Simulation summary

1. α-quartz SiO₂, Re_{Si} center, charge 0, spin 1/2, about C2 symmetry, nucleus: O with 2 Si at 1.61 Å, 3.89 Å from the atom with the most spin, mean of 2 alike: HSE06 ¹⁷O A_iso -0.43 MHz, electron–nuclear dipolar coupling constant T for ¹⁷O (A∥ = A_iso + 2T) -0.28 MHz, ¹⁷O NQCC -5.49 MHz, quadrupolar asymmetry parameter η_Q 0.23, Voronoi spin population of the atom 0.001 electrons, p contribution to the site's PAW-sphere spin magnetisation 0.001 electrons
2. corundum (Al₂O₃), C_{Al}–C_{Al} complex, charge +3, spin 1/2, about C1 symmetry, nucleus: O with 3 Al at 1.89 to 1.99 Å, with the most spin: PBEsol on HSE06 geometries ¹⁷O A_iso -25.2 MHz, electron–nuclear dipolar coupling constant T for ¹⁷O (A∥ = A_iso + 2T) -84.1 MHz, ¹⁷O NQCC -7.12 MHz, Voronoi spin population of the atom 0.547 electrons
3. tetragonal SrTiO3 in I4/mcm, Mn on Ti's site, charge -1, spin 2, about C1 symmetry, nucleus: O with 1 Ti at 1.88 Å, 1 Mn at 1.98 Å and 4 Sr at 2.67 to 2.83 Å, 1.98 Å from the atom with the most spin: r2SCAN on HSE06 geometries (remark: some of the distortion may be the host's own; in a test radical the isotropic part was over 25% off the all-electron value) ¹⁷O A_iso -4.38 MHz, electron–nuclear dipolar coupling constant T for ¹⁷O (A∥ = A_iso + 2T) 0.48 MHz
4. α-quartz GeO₂, Al_{Ge}–P_{Ge} complex, charge +1, spin 1/2, about C1 symmetry, nucleus: O with 1 Ge at 1.83 Å and 1 Al at 1.85 Å, with the most spin: r2SCAN on HSE06 geometries (remark: HSE06, which gave the structure, may spread the hole too far; in a test radical the isotropic part was over 25% off the all-electron value) ¹⁷O A_iso -79.2 MHz, electron–nuclear dipolar coupling constant T for ¹⁷O (A∥ = A_iso + 2T) -102 MHz
5. MgO in Fm-3m, Li on Mg's site next to Na on Mg's site, charge -1, spin 1/2, about Cs symmetry, nucleus: O with 4 Mg at 2.00 to 2.05 Å, 1 Li at 2.11 Å and 1 Na at 2.20 Å, 3.27 Å from the atom with the most spin: PBEsol on HSE06 geometries (remark: HSE06, which gave the structure, may spread the hole too far) ¹⁷O A_iso -2.82 MHz, electron–nuclear dipolar coupling constant T for ¹⁷O (A∥ = A_iso + 2T) -11.5 MHz, ¹⁷O NQCC 0.97 MHz, Voronoi spin population of the atom 0.076 electrons
6. β-Ga2O3 in C2/m, Cd on Ga's site, charge 0, spin 1/2, on the Ga site with 6 O at a mean 2.00 Å, about C1 symmetry, nucleus: O with 2 Ga at 1.81 to 1.90 Å and 1 Cd at 2.17 Å, 3.42 Å from the atom with the most spin: HSE06 ¹⁷O A_iso -5.11 MHz, electron–nuclear dipolar coupling constant T for ¹⁷O (A∥ = A_iso + 2T) -9.35 MHz, ¹⁷O NQCC 4.40 MHz, quadrupolar asymmetry parameter η_Q 0.82, Voronoi spin population of the atom 0.054 electrons, PAW-sphere s spin population of the atom 0.001 electrons
7. cubic Y₂O₃, Sb_{Y} center, charge +1, spin 1/2, on the Y site with 6 O at a mean 2.28 Å, about C3 symmetry, nucleus: O with 1 Sb at 2.12 Å and 3 Y at 2.32 to 2.40 Å, 2.12 Å from the atom with the most spin, mean of 3 alike: r2SCAN on HSE06 geometries (remark: this charge is never the stable one; in a test radical the isotropic part was over 25% off the all-electron value) ¹⁷O A_iso -53.3 MHz, electron–nuclear dipolar coupling constant T for ¹⁷O (A∥ = A_iso + 2T) -12.0 MHz
8. monoclinic InGaZnO₄ in P2/m, Hf_{In}–Li_{Zn} complex, Ga and Zn ordered in rows, charge +1, spin 1/2, on the In site with 6 O at a mean 2.19 Å, about C1 symmetry, nucleus: O with 2 Ga at 1.97 Å and 1 Li at 2.14 Å, with the most spin: DD-PBE0 on HSE06 geometries ¹⁷O A_iso -51.7 MHz, electron–nuclear dipolar coupling constant T for ¹⁷O (A∥ = A_iso + 2T) -124 MHz, ¹⁷O NQCC -12.5 MHz, Voronoi spin population of the atom 0.809 electrons
9. ferroelectric orthorhombic HfO₂, C_{O}–F_{O} complex, charge 0, spin 1/2, on the O site with 3 Hf at a mean 2.10 Å and the O site with 4 Hf at a mean 2.18 Å, about C1 symmetry, nucleus: O with 3 Hf at 2.07 to 2.12 Å, 4.27 Å from the atom with the most spin: r2SCAN on HSE06 geometries (remark: this charge is never the stable one; the electron may be partly the host's own; in a test radical the isotropic part was over 25% off the all-electron value) ¹⁷O A_iso -11.8 MHz, electron–nuclear dipolar coupling constant T for ¹⁷O (A∥ = A_iso + 2T) -3.45 MHz
10. zincite (ZnO), Li_{Zn}–Va_{O} complex, charge 0, spin 1/2, about Cs symmetry, nucleus: O with 4 Zn at 1.93 to 1.99 Å, 4.56 Å from the atom with the most spin: DD-PBE0 on HSE06 geometries (remark: this charge is never the stable one) ¹⁷O A_iso -14.3 MHz, electron–nuclear dipolar coupling constant T for ¹⁷O (A∥ = A_iso + 2T) -2.78 MHz, ¹⁷O NQCC -0.97 MHz, Voronoi spin population of the atom 0.018 electrons
11. HfZrO₄ in Pc, Ti_{Hf}–Y_{Hf} complex, polar orthorhombic phase, Hf and Zr in alternate (001) planes, charge 0, spin 1/2, about C1 symmetry, nucleus: O with 1 Ti at 1.87 Å, 1 Zr at 2.25 Å and 1 Y at 2.55 Å, 2.26 Å from the atom with the most spin: PBEsol on HSE06 geometries (remark: a lower, rearranged state exists) ¹⁷O A_iso -27.9 MHz, electron–nuclear dipolar coupling constant T for ¹⁷O (A∥ = A_iso + 2T) -52.3 MHz, ¹⁷O NQCC -4.87 MHz, Voronoi spin population of the atom 0.347 electrons
12. cubic diamond (C), Al_{C}–O_{C} complex, charge 0, spin 1/2, about Cs symmetry, nucleus: O with 2 C at 1.45 Å and 1 Al at 1.71 Å, part of the defect, 2.09 Å from the atom with the most spin: PBEsol on HSE06 geometries ¹⁷O A_iso -196 MHz, electron–nuclear dipolar coupling constant T for ¹⁷O (A∥ = A_iso + 2T) -12.3 MHz, ¹⁷O NQCC -10.5 MHz, Voronoi spin population of the atom 0.092 electrons
13. tetragonal HfSiO₄ in I4₁/amd, F_{O}–P_{Si} complex, charge +1, spin 1/2, about Cs symmetry, nucleus: O with 1 Si at 1.65 Å and 2 Hf at 2.16 to 2.24 Å, 2.57 Å from the atom with the most spin: r2SCAN on HSE06 geometries (remark: this charge is never the stable one; in a test radical the isotropic part was over 25% off the all-electron value) ¹⁷O A_iso -38.6 MHz, electron–nuclear dipolar coupling constant T for ¹⁷O (A∥ = A_iso + 2T) -10.5 MHz
14. monoclinic ZrO2 in P21/c, Mg on Zr's site next to N on O's site, charge +2, spin 1/2, on the O site with 3 Zr at a mean 2.09 Å, about C1 symmetry, nucleus: O with 1 N at 1.36 Å and 2 Zr at 2.17 to 2.28 Å, 1.36 Å from the atom with the most spin: PBEsol on HSE06 geometries ¹⁷O A_iso -4.32 MHz, electron–nuclear dipolar coupling constant T for ¹⁷O (A∥ = A_iso + 2T) -22.8 MHz, ¹⁷O NQCC -10.8 MHz, Voronoi spin population of the atom 0.137 electrons
15. 4H-SiC, Sc_{Si}–Oᵢ complex, 4H polytype, charge 0, spin 1/2, on the quasi-cubic site of Si, about Cs symmetry, nucleus: O with 1 C at 1.36 Å, 1 Si at 1.66 Å and 1 Sc at 2.03 Å, part of the defect, 1.36 Å from the atom with the most spin: r2SCAN on HSE06 geometries (remark: in a test radical the isotropic part was over 25% off the all-electron value) ¹⁷O A_iso -21.8 MHz, electron–nuclear dipolar coupling constant T for ¹⁷O (A∥ = A_iso + 2T) -12.4 MHz
16. ZrSiO4 in I41/amd, La on Zr's site next to N on O's site, charge 0, spin 1, about Cs symmetry, nucleus: O with 1 Si at 1.61 Å, 1 Zr at 2.16 Å and 1 La at 2.34 Å, 2.76 Å from the atom with the most spin: PBEsol on HSE06 geometries (remark: the ground state is unsure) ¹⁷O A_iso -0.43 MHz, electron–nuclear dipolar coupling constant T for ¹⁷O (A∥ = A_iso + 2T) -1.33 MHz, ¹⁷O NQCC -2.71 MHz, Voronoi spin population of the atom 0.020 electrons
17. hexagonal La₂O₃, Ti_{La} center, charge 0, spin 1/2, about Cs symmetry, nucleus: O with 1 Ti at 1.91 Å and 3 La at 2.50 to 2.58 Å, 1.91 Å from the atom with the most spin, mean of 2 alike: r2SCAN on HSE06 geometries (remark: in a test radical the isotropic part was over 25% off the all-electron value) ¹⁷O A_iso 4.23 MHz, electron–nuclear dipolar coupling constant T for ¹⁷O (A∥ = A_iso + 2T) -0.85 MHz